Computed values

Compound, Symmetry, System, Theory, Remark, Result
N_O defect in a-In-Ga-Zn-O with a cation ratio of In:Ga:Zn = 1:1:4, -, "at an O site originally bonded to Ga at 1.84 Å, Ga at 1.88 Å, Zn at 2.02 Å, Zn at 2.25 Å, Fermi level at the conduction band minimum, against ½N2 and ½O2", r2SCAN meta-GGA, "a learned potential made the glass; not checked against measurements, and a related check on crystals missed; one site in one model", E_f (q = +1) 4.93 eV
amorphous Al2O3 surface bearing 7.2 OH groups per nm², -, "reaction O-H* + Mo(PhEt)2 → O-Mo(PhEt)(PhEt·H)* (Mo(PhEt)2 = bis(ethylbenzene)molybdenum) at a full inhibitor layer of butylphosphonic acid (bound by BuPO3H2 + OH* → PC4H10O3* + H2O; 5.4 per nm²), less one molecule per cell,, 1.11 nm² cell", optB88-vdW//r2SCAN+rVV10, "not checked against measurements; from a constrained structure, not a true saddle; one patch of a glass that a learned potential made; the reference layer relaxed to a lower form; the slab has a lower form", "energy of the transition state with respect to the separated reactants 7.55 eV; transition-state energy difference between the inhibited and uninhibited surfaces (inhibited − uninhibited, each at its best site) 7.52 eV"
amorphous SiO2 surface bearing 4.1 OH groups per nm², -, "reaction OH* + PhCOOH → C7H5O2* + H2O (PhCOOH = benzoic acid), 1.45 nm² cell", ωB97M-V//r2SCAN+rVV10, r2SCAN+rVV10 missed its lab check on barriers; an unconfirmed saddle; one patch of a glass that a learned potential made; the slab has a lower form, energy barrier with respect to the adsorbed state 1.17 eV; energy of the transition state with respect to the separated reactants -0.25 eV
amorphous In-Ga oxide (In:Ga = 3:1), -, "O atom (bonded to 2 In and 2 Ga; to 2 In and 1 Ga without the defect; 2.46 Å from the defect) at an O vacancy holding one H (charge -1; as H on metal; the missing O was bonded to 1 In and 2 Ga; nearest metals Ga at 1.7 Å, Ga at 1.9 Å, In at 2.0 Å, In at 3.2 Å and Ga at 3.2 Å)", HSE06 on r2SCAN geometries, "such values missed their lab check; a learned potential made the glass; it may ionize in a larger cell; metals trap two of the electrons, and in HSE06 such forms are almost never as stable as charge +1", ¹⁷O quadrupole coupling constant (C_Q) -2.93 MHz
single In atom on free-standing ML 1T-SnS2 with a top-bottom S vacancy pair at the shortest possible separation, -, -, HSE06+rVV10 on r2SCAN+rVV10 geometries, the same calculation in r2SCAN+rVV10 missed its lab check, "Eb at the lowest-energy site, relative to the free atom (positive = bound) 2.28 eV; energy of the transition state for crossing the sheet, with the free atom as zero -0.90 eV; energy at the most stable site relative to an adatom on the pristine sheet -0.06 eV; energy at the through-sheet saddle point with respect to an adatom on the defect-free sheet 1.32 eV"
MgO, Fm-3m, "vacancy of Mg next to interstitial H, charge 0, spin 1/2, about C4v symmetry, nucleus: Mg with 6 O at 2.04 to 2.15 Å, 2.14 Å from the atom with the most spin, mean of 4 alike", HSE06 hybrid DFT, "HSE06, which gave the structure, may spread the hole too far", CQ(²⁵Mg) 3.39 MHz; electric field gradient asymmetry parameter 0.47; integrated spin magnetization in the atom's Voronoi volume -0.005 electrons; net s-electron spin within the atom's projector augmented-wave sphere -0.001 electrons; spin-up minus spin-down p occupation in the atom's PAW sphere -0.001 electrons; d-orbital spin population in the atom's PAW sphere -0.001 electrons
Be, P63/mmc, "cleavage on the (0001) plane, cut between atomic planes 1.78 Å apart", r2SCAN meta-GGA, -, decohesion energy without relaxation at a separation of 0.15 Å beyond the equilibrium interplanar spacing 0.168 J m-2; decohesion energy without relaxation at a separation of 0.3 Å beyond the equilibrium interplanar spacing 0.574 J m-2; decohesion energy without relaxation at a separation of 0.45 Å beyond the equilibrium interplanar spacing 1.113 J m-2; decohesion energy without relaxation at a separation of 0.49 Å beyond the equilibrium interplanar spacing 1.270 J m-2; decohesion energy without relaxation at a separation of 0.6 Å beyond the equilibrium interplanar spacing 1.698 J m-2; decohesion energy without relaxation at a separation of 0.8 Å beyond the equilibrium interplanar spacing 2.344 J m-2
formation of the LaI2⁺/I⁻ ion pair in electron collisions with free LaI3 molecules, -, -, B2GP-PLYP-D3(BJ)//ωB97X-D3(BJ), not checked against measurements, 0 K thermochemical threshold energy 6.83 eV
cyclo[C(CHCH2)CHCHCHCH] adsorbed on Rh(211), -, -, rev-vdW-DF2, this method missed its lab check, "E_f (vs. CH4(g), H2(g)) 4.82 eV"
bare beta-Si3N4 (0001), -, "band of the symmetric Si-N stretch of N bonded to Hf and two Si (mixed with the skeletal bend at Si bonded to Cl, Hf and three N; one mode per cell) at the reacting site after the step HfCl4 → HfCl3* + Cl*, 1.5 nm² cell", rev-vdW-DF2, "not checked against measurements; the product may have lower forms; less sure, as it couples to atoms that were held", IR intensity per cell from the dynamic dipole normal to the surface 110 km/mol
gaseous GaEt, -, name: ethylgallium, PBE0-D3(BJ)//ωB97X-D3(BJ), -, VIE 7.48 eV
Mo3Si, Pm-3n, "(210) surface, outer planes as cut: Mo/Mo4Si/Mo/Si at depths of 0.0/0.5/1.1/1.6 Å", optB88-vdW//rev-vdW-DF2, not checked against measurements, γ_surf (at mid-range chemical potentials) 2.99 J m-2